Calculated properties

| formula | symmetry | functional | remark | result |
|---|---|---|---|---|
| CaCl4Fr2 | I4/mmm, No. 139 | PET-MAD-S 1.6 (machine-learned potential) | - | V/N 37.4 Å³ per atom |
| Mg2HgZnSeTe3 | Cm | SOGGA | - | ΔEf -0.51 eV per atom |
| chalcopyrite GaLiSe2 | - | GGA-PBEsol | without LO-TO splitting | highest-frequency Γ mode without LO–TO splitting 341 cm^-1 |
| AlIn3N2PSb | Cm, No. 8 | SCAN+rVV10 | - | theoretical electronic band gap 0.00 eV |